First-principles data

Task: estimate the r²SCAN+U result for CaLaCrMoO<sub>6</sub> (Pc, monoclinic).
Answer: mean Bader effective charge Q<sub>B</sub> of Ca 1.61 e, mean Bader effective charge Q<sub>B</sub> of La 2.14 e, mean Bader effective charge Q<sub>B</sub> of Cr 1.88 e, mean Bader effective charge Q<sub>B</sub> of Mo 2.31 e and mean Bader effective charge Q<sub>B</sub> of O -1.32 e

Q: What does DFT-r2SCAN give for Sc<sub>2</sub>Ir<sub>3</sub>Ge (R-3m, rhombohedral)?
A: The mean Bader effective charge Q<sub>B</sub> of Sc is 1.64 e, the mean Bader effective charge Q<sub>B</sub> of Ir is -1.19 e and the mean Bader effective charge Q<sub>B</sub> of Ge is 0.31 e.

Task: estimate the DFT-r2SCAN result for MgHfRhCu (F-43m, cubic).
Answer: mean Bader effective charge Q<sub>B</sub> of Mg 1.58 e, mean Bader effective charge Q<sub>B</sub> of Hf 1.55 e, mean Bader effective charge Q<sub>B</sub> of Rh -2.08 e and mean Bader effective charge Q<sub>B</sub> of Cu -1.05 e

Task: estimate the DFT-r2SCAN result for BaZn<sub>2</sub>F<sub>7</sub> (Cmmm, orthorhombic).
Answer: mean Bader effective charge Q<sub>B</sub> of Ba 1.76 e, mean Bader effective charge Q<sub>B</sub> of Zn 1.64 e and mean Bader effective charge Q<sub>B</sub> of F -0.72 e

Task: estimate the DFT-r2SCAN result for Zr<sub>2</sub>MoB<sub>2</sub> (P4/mbm, tetragonal).
Answer: mean Bader effective charge Q<sub>B</sub> of Zr 1.52 e, mean Bader effective charge Q<sub>B</sub> of Mo -0.33 e and mean Bader effective charge Q<sub>B</sub> of B -1.36 e

Q: What does DFT-r2SCAN give for SrMg<sub>4</sub>Pd<sub>2</sub> (P4<sub>2</sub>/mnm, tetragonal)?
A: The mean Bader effective charge Q<sub>B</sub> of Sr is 1.36 e, the mean Bader effective charge Q<sub>B</sub> of Mg is 1.29 e and the mean Bader effective charge Q<sub>B</sub> of Pd is -3.27 e.

Q: What does DFT-r2SCAN give for Y<sub>4</sub>ScAg<sub>5</sub> (P4/mmm, tetragonal)?
A: The mean Bader effective charge Q<sub>B</sub> of Y is 1.59 e, the mean Bader effective charge Q<sub>B</sub> of Sc is 1.53 e and the mean Bader effective charge Q<sub>B</sub> of Ag is -1.58 e.

Q: What does r²SCAN+rVV10 give for WMo<sub>2</sub>Se<sub>2</sub>S<sub>4</sub> (P3m1, trigonal)?
A: The mean Bader effective charge Q<sub>B</sub> of W is 1.14 e, the mean Bader effective charge Q<sub>B</sub> of Mo is 1.33 e, the mean Bader effective charge Q<sub>B</sub> of Se is -0.56 e and the mean Bader effective charge Q<sub>B</sub> of S is -0.67 e.

Q: What does DFT-r2SCAN give for PdCu<sub>5</sub>Zn<sub>4</sub> (C2/m, monoclinic)?
A: The mean Bader effective charge Q<sub>B</sub> of Pd is -0.56 e, the mean Bader effective charge Q<sub>B</sub> of Cu is -0.07 e and the mean Bader effective charge Q<sub>B</sub> of Zn is 0.23 e.

Q: What does DFT-r2SCAN give for Pt<sub>3</sub>AgB (C2/m, monoclinic)?
A: The mean Bader effective charge Q<sub>B</sub> of Pt is -0.27 e, the mean Bader effective charge Q<sub>B</sub> of Ag is 0.29 e and the mean Bader effective charge Q<sub>B</sub> of B is 0.51 e.

Q: What does r²SCAN+rVV10 give for Tl<sub>2</sub>SrCl<sub>4</sub> (P4<sub>1</sub>22, tetragonal)?
A: The mean Bader effective charge Q<sub>B</sub> of Tl is 0.75 e, the mean Bader effective charge Q<sub>B</sub> of Sr is 1.62 e and the mean Bader effective charge Q<sub>B</sub> of Cl is -0.78 e.

Q: What does DFT-r2SCAN give for CaAuGa<sub>5</sub> (P4/mmm, tetragonal)?
A: The mean Bader effective charge Q<sub>B</sub> of Ca is 1.27 e, the mean Bader effective charge Q<sub>B</sub> of Au is -1.17 e and the mean Bader effective charge Q<sub>B</sub> of Ga is -0.02 e.

Task: estimate the DFT-r2SCAN result for Sc<sub>2</sub>MgRh<sub>4</sub>Ga (P4/mmm, tetragonal).
Answer: mean Bader effective charge Q<sub>B</sub> of Sc 1.58 e, mean Bader effective charge Q<sub>B</sub> of Mg 1.57 e, mean Bader effective charge Q<sub>B</sub> of Rh -1.27 e and mean Bader effective charge Q<sub>B</sub> of Ga 0.35 e

Q: What does r²SCAN+U give for Ag<sub>6</sub>MgMo<sub>10</sub>O<sub>33</sub> (P1, triclinic)?
A: The mean Bader effective charge Q<sub>B</sub> of Ag is 0.79 e, the mean Bader effective charge Q<sub>B</sub> of Mg is 1.76 e, the mean Bader effective charge Q<sub>B</sub> of Mo is 2.77 e and the mean Bader effective charge Q<sub>B</sub> of O is -1.04 e.

Q: What does DFT-r2SCAN give for LiLuW2O8 (P2/c)?
A: The mean Bader effective charge Q<sub>B</sub> of Li is 0.92 e, the mean Bader effective charge Q<sub>B</sub> of Lu is 2.30 e, the mean Bader effective charge Q<sub>B</sub> of W is 3.10 e and the mean Bader effective charge Q<sub>B</sub> of O is -1.18 e.

Q: What does DFT-r2SCAN give for Co5ZnGe3 (P63/mcm)?
A: The mean Bader effective charge Q<sub>B</sub> of Co is -0.02 e, the mean Bader effective charge Q<sub>B</sub> of Zn is 0.20 e and the mean Bader effective charge Q<sub>B</sub> of Ge is -0.03 e.

Task: estimate the DFT-r2SCAN result for TiV4W5 (P4/mmm).
Answer: mean Bader effective charge Q<sub>B</sub> of Ti 1.17 e, mean Bader effective charge Q<sub>B</sub> of V 0.73 e and mean Bader effective charge Q<sub>B</sub> of W -0.82 e

Task: estimate the DFT-r2SCAN result for Sc<sub>4</sub>RhZnGa<sub>2</sub> (R-3m, rhombohedral).
Answer: mean Bader effective charge Q<sub>B</sub> of Sc 1.47 e, mean Bader effective charge Q<sub>B</sub> of Rh -1.97 e, mean Bader effective charge Q<sub>B</sub> of Zn -1.12 e and mean Bader effective charge Q<sub>B</sub> of Ga -1.40 e

Q: What does DFT-r2SCAN give for ScCo<sub>4</sub>Sn<sub>4</sub>Ge<sub>2</sub> (I-42m, tetragonal)?
A: The mean Bader effective charge Q<sub>B</sub> of Sc is 1.57 e, the mean Bader effective charge Q<sub>B</sub> of Co is -0.48 e, the mean Bader effective charge Q<sub>B</sub> of Sn is 0.16 e and the mean Bader effective charge Q<sub>B</sub> of Ge is -0.14 e.

Q: What does DFT-r2SCAN give for Mg<sub>3</sub>TiIr<sub>2</sub> (Fd-3m, cubic)?
A: The mean Bader effective charge Q<sub>B</sub> of Mg is 1.50 e, the mean Bader effective charge Q<sub>B</sub> of Ti is 1.45 e and the mean Bader effective charge Q<sub>B</sub> of Ir is -2.98 e.

Task: estimate the DFT-r2SCAN result for LaTl<sub>2</sub>Sn (P4/mmm, tetragonal).
Answer: mean Bader effective charge Q<sub>B</sub> of La 1.36 e, mean Bader effective charge Q<sub>B</sub> of Tl -0.37 e and mean Bader effective charge Q<sub>B</sub> of Sn -0.62 e

Task: estimate the r²SCAN+rVV10 result for Bi<sub>2</sub>Ge<sub>3</sub>S<sub>6</sub> (R3m, rhombohedral).
Answer: mean Bader effective charge Q<sub>B</sub> of Bi 1.21 e, mean Bader effective charge Q<sub>B</sub> of Ge 0.85 e and mean Bader effective charge Q<sub>B</sub> of S -0.83 e

Q: What does DFT-r2SCAN give for IrInSn (F-43m, cubic)?
A: The mean Bader effective charge Q<sub>B</sub> of Ir is -1.39 e, the mean Bader effective charge Q<sub>B</sub> of In is 0.73 e and the mean Bader effective charge Q<sub>B</sub> of Sn is 0.66 e.

Task: estimate the DFT-r2SCAN result for PdPtZn (Cmcm, orthorhombic).
Answer: mean Bader effective charge Q<sub>B</sub> of Pd -0.11 e, mean Bader effective charge Q<sub>B</sub> of Pt -0.50 e and mean Bader effective charge Q<sub>B</sub> of Zn 0.61 e

Q: What does DFT-r2SCAN give for Na<sub>3</sub>ZrF<sub>8</sub> (Cmcm, orthorhombic)?
A: The mean Bader effective charge Q<sub>B</sub> of Na is 0.92 e, the mean Bader effective charge Q<sub>B</sub> of Zr is 2.88 e and the mean Bader effective charge Q<sub>B</sub> of F is -0.70 e.

Q: What does r²SCAN+rVV10 give for Sn<sub>4</sub>SbTe<sub>5</sub> (I4/m, tetragonal)?
A: The mean Bader effective charge Q<sub>B</sub> of Sn is 0.65 e, the mean Bader effective charge Q<sub>B</sub> of Sb is 0.37 e and the mean Bader effective charge Q<sub>B</sub> of Te is -0.60 e.

Task: estimate the DFT-r2SCAN result for Sm2Ir3Ge5 (Ibam).
Answer: mean Bader effective charge Q<sub>B</sub> of Sm 1.64 e, mean Bader effective charge Q<sub>B</sub> of Ir -1.18 e and mean Bader effective charge Q<sub>B</sub> of Ge 0.05 e

Task: estimate the r²SCAN+rVV10 result for Al<sub>3</sub>H<sub>7</sub>S (P3m1, trigonal).
Answer: mean Bader effective charge Q<sub>B</sub> of Al 2.38 e, mean Bader effective charge Q<sub>B</sub> of H -0.80 e and mean Bader effective charge Q<sub>B</sub> of S -1.56 e

Q: What does r²SCAN+U give for Tl<sub>2</sub>MnCrF<sub>6</sub> (I4/mmm, tetragonal)?
A: The mean Bader effective charge Q<sub>B</sub> of Tl is 0.87 e, the mean Bader effective charge Q<sub>B</sub> of Mn is 1.66 e, the mean Bader effective charge Q<sub>B</sub> of Cr is 1.59 e and the mean Bader effective charge Q<sub>B</sub> of F is -0.83 e.

Task: estimate the DFT-r2SCAN result for Cs<sub>2</sub>NaCoH<sub>6</sub> (P-3m1, trigonal).
Answer: mean Bader effective charge Q<sub>B</sub> of Cs 0.80 e, mean Bader effective charge Q<sub>B</sub> of Na 0.82 e, mean Bader effective charge Q<sub>B</sub> of Co 0.46 e and mean Bader effective charge Q<sub>B</sub> of H -0.48 e

Task: estimate the r²SCAN+rVV10 result for C<sub>12</sub>H<sub>44</sub>Cl<sub>12</sub>In<sub>2</sub>N<sub>6</sub>O<sub>4</sub> (P-1, triclinic).
Answer: mean Bader effective charge Q<sub>B</sub> of N -1.11 e, mean Bader effective charge Q<sub>B</sub> of H 0.30 e, mean Bader effective charge Q<sub>B</sub> of In 1.75 e, mean Bader effective charge Q<sub>B</sub> of C 0.27 e, mean Bader effective charge Q<sub>B</sub> of O -1.23 e and mean Bader effective charge Q<sub>B</sub> of Cl -0.69 e

Q: What does DFT-r2SCAN give for Sc<sub>3</sub>MgGa<sub>12</sub> (P4/mmm, tetragonal)?
A: The mean Bader effective charge Q<sub>B</sub> of Sc is 1.41 e, the mean Bader effective charge Q<sub>B</sub> of Mg is 1.60 e and the mean Bader effective charge Q<sub>B</sub> of Ga is -0.49 e.